r2SCAN run on Cu3MgAl2O6 [C2/m] finished: ΔHf = -2.13 eV atom⁻¹